| formula | system | theory | remark | nuclear quadrupole coupling constant C_Q of ¹⁷O [MHz] | EFG asymmetry parameter η |
|---|---|---|---|---|---|
| low-density non-crystalline InGaZnO4 (mass density 5.24 g/cm³) | O atom (bonded to 1 In, 1 Ga and 2 Zn at 1.88 to 2.29 Å), defect-free, quenched sample 8 | r2SCAN | such values missed their lab check; a learned potential made the glass; the sign means little, as η is near 1 | -1.75 | 0.90 |